crystal  space group  system  method  remark  result
V6AlSn  No. 200  neutral Sn vacancy defect, periodic cell with 32 atoms  r2SCAN+SOC  doubtful: the average over energy may be far from the value at the Fermi level itself, and can even change the other way  average DOS within approximately ±0.4 eV of the Fermi level 1.432 states/eV per atom
Y7Pt2Se2(010) slab  No. 44  slab thickness = 22.6 Å  HSE12  -  calculated band gap 0.00 eV
Au2GaSb(110) slab  No. 122  slab thickness = 8.0 Å  rMS-RPBEl  -  average DOS within approximately ±0.2 eV of the Fermi level 0.440 states/eV per atom
Sc3GaO(10-10) slab  No. 194  slab thickness = 21.0 Å  DFT (r2SCAN)  -  calculated band gap 0.00 eV
Ca2Cu4ZnGe3  No. 115  Al replacing Zn, substitution level 1/4  DFT-PBEsol  -  average DOS within approximately ±0.4 eV of the Fermi level 0.386 states/eV per atom
TiMo2Pt  No. 131  neutral Mo vacancy defect, 32-atom supercell, elemental reference states  hybrid DFT (HSE06)  doubtful: it includes the strain energy of another functional's geometry  ΔEf 2.36 eV
ZrSn2Se6  No. 164  neutral Se interstitial, 36-atom supercell, elemental reference states  HSE06+D3(BJ)  doubtful: it includes the strain energy of another functional's geometry  ΔEf 1.35 eV
Ba2CaTi3F18  Immm  -  hybrid DFT (HSE06)  -  calculated band gap 6.76 eV
MgZr2(10-11) slab  No. 12  slab thickness = 5.5 Å  DFT (r2SCAN)  -  nearest-neighbor distance averaged over all atoms 2.955 Å; film thickness t from the outermost nuclear positions 3.671 Å; shortest interatomic contact 2.942 Å
AgAl(100) slab  No. 12  slab thickness = 8.2 Å  HSEsol  -  workfunction 4.44 eV
HfZrSn2S8  No. 119  neutral Hf interstitial, 24-atom supercell, elemental reference states  vdW-DF3-opt2  doubtful: it includes the strain energy of another functional's geometry  ΔEf -1.72 eV
Sc4PdNi3(10-10) slab  No. 166  slab thickness = 5.2 Å  hybrid DFT (HSE06)  -  workfunction 3.25 eV